Simulation summary

AgCs5Se3 in P31m, No. 157, V(Cs)^{0} (3-fold site), 27-atom supercell by DFT (PBE) -> average nearest-neighbor outward relaxation at the defect site 0.303 Å, largest displacement magnitude among host-lattice atoms 0.323 Å